Calculated properties

r2SCAN ΔSCF on r2SCAN+rVV10 geometries run on amorphous SiO2 with 4.1 Si-CH3 per nm², surface C atom (bonded to 3 H, and to C of the adsorbate; 0.2 Å above the adsorbate-free surface's top heavy atom) beside reacted 2,2,6,6-tetramethyl-3,5-heptanedione (enol) (turned into C12H23O2 (with CH3 from the slab, on Si)), coverage 0.34 per nm² (remark: its lab check passed, but had no case like this; one small patch, and a learned potential made the glass; other products may be lower) finished: BE(C 1s) relative to E_vac of the surface prior to adsorption (single-line experimental calibration) = 289.38 eV
r2SCAN ΔSCF on r2SCAN+rVV10 geometries run on bare Si(100), with buckled dimers (p(2×2)), C atom (bonded to 2 O, and to Si of the surface) of intact adsorbed CO2, coverage 0.85 per nm² (remark: less sure, as electrons probably drifted into a level that the hole pulls down) finished: BE(C 1s) relative to E_vac of the surface prior to adsorption (single-line experimental calibration) = 292.15 eV
r2SCAN ΔSCF on r2SCAN+rVV10 geometries run on am-InGaZnO4 with a surface OH concentration of 6.9 per nm², C atom (bonded to 3 H and Si; one of 2 alike) of intact adsorbed SiMe2(NMe2)2, areal coverage of 0.86 per square nanometer (remark: its lab check passed, but had no case like this; one small patch, and a learned potential made the glass; the surface is metastable, as it has a lower form; a bond of the surface opens) finished: BE(C 1s) relative to E_vac of the surface prior to adsorption (single-line experimental calibration) = 289.09 eV
RPBE ΔSCF on r2SCAN+rVV10 geometries run on pristine Ru(0001), C atom (bonded to O and Co, and to 3 Ru of the surface; one of 2 alike) of intact adsorbed CoCp(CO)2, areal coverage of 0.99 per square nanometer (remark: its lab check passed, but had no case like this; at best metastable, as a reacted form is lower) finished: C 1s binding energy (referenced to the Fermi level, calibrated to one measured line) = 285.28 eV
r2SCAN ΔSCF on r2SCAN+rVV10 geometries run on Ir(111), with a quarter layer of O in fcc hollows (2×2), C atom (bonded to H, 2 C and Ir; one of 7 alike) of intact adsorbed (1,3-cyclohexadiene)(methylcyclopentadienyl)iridium, coverage 0.98 per nm² (remark: its lab check passed, but had no case like this) finished: C 1s binding energy (referenced to the Fermi level, calibrated to one measured line) = 284.69 eV
HSE06 ΔSCF on r2SCAN+rVV10 geometries run on hydroxylated monoclinic HfO2(-111), with 2.3 terminal OH and 2.3 bridging OH per nm², C atom (in C6H18N3Zr; bonded to 3 H and N; one of 6 alike) of reacted Zr(NMe2)4 (split into C6H18N3Zr (on Hf and O) and C2H7N (with H from the slab, with no bond to the surface)), coverage 0.76 per nm² (remark: its lab check passed, but had no case like this; other products may be lower) finished: BE(C 1s) relative to E_vac of the surface prior to adsorption (single-line experimental calibration) = 290.76 eV
PBEsol ΔSCF on r2SCAN+rVV10 geometries run on pristine Mo(110), C atom (in C2H5; bonded to 3 H and C, and to Mo of the surface) of the adsorbed product of the step ZnEt2 → ZnEt* + Et*, areal coverage of 0.89 per square nanometer (remark: its lab check passed, but had no case like this; the product may have lower forms) finished: C 1s binding energy (referenced to the Fermi level, calibrated to one measured line) = 284.95 eV
r2SCAN ΔSCF on r2SCAN+rVV10 geometries run on am-Al2O3 with a surface OH concentration of 7.2 per nm², C atom (bonded to 3 H and N) of intact adsorbed HNEtMe, areal coverage of 0.90 per square nanometer (remark: one small patch, and a learned potential made the glass; the surface is metastable, as it has a lower form) finished: BE(C 1s) relative to E_vac of the surface prior to adsorption (single-line experimental calibration) = 291.36 eV